Within r²SCAN, tetragonal SnGeO4 (P-421m) is found to have a calculated band-gap energy of 1.65 eV.
trigonal Si6SnGe5 (P31m) was studied in r2SCANh, where its calculated band-gap energy equals 1.07 eV.
Within r2SCAN+rVV10, CoSn2 (I4/mcm) is found to have a calculated band-gap energy of 0.00 eV.
Within r2SCAN+D3(BJ), tetragonal InGaAl2N4 (I-4) is found to have a calculated band-gap energy of 2.61 eV.
Within HSE06@PBE, the (100) surface of LiNO2 (Imm2) (9.9 Å film) is found to have a calculated band-gap energy of 4.55 eV.
Within HSE06@PBE, rutile-type ZrO2 (P42/mnm) is found to have a calculated band-gap energy of 5.61 eV. Experiment gives ZrO2 (phase not stated) a band gap of 5.8 eV (indirect).
A (100)-oriented surface of orthorhombic TiVO4 (Cmmm) (12.9 Å film) was studied in r²SCAN, where its calculated band-gap energy equals 0.22 eV.
A (11-20)-oriented surface of trigonal YLuO3 (P3m1) (7.3 Å film) was studied in HSE06@PBE, where its calculated band-gap energy equals 4.28 eV.